Calculated properties

Q: What does r2SCAN give for Al2GaBAs4 (space group Pmm2, orthorhombic)?
A: The E_f is -0.33 eV atom⁻¹.

Task: estimate the vdW-DF-cx result for La2AuAg3 (space group Pmm2, orthorhombic).
Answer: electronic DOS in a window of about ±0.2 eV centered on the Fermi energy 0.864 states/eV per atom

Q: What does PBEsol give for Ta3PtB4 (space group Pmmm, orthorhombic)?
A: The softest optical mode frequency at q = 0 (negative if unstable) is 93.50 cm⁻¹.

Task: estimate the HSEsol result for Pd2CuSn4 (space group R-3m) (+1.8% shear strain between [0001] and [1-100]).
Answer: electronic DOS in a window of about ±0.2 eV centered on the Fermi energy 0.283 states/eV per atom, strain energy Es 1.037 meV atom⁻¹ and tangential stress 0.884 GPa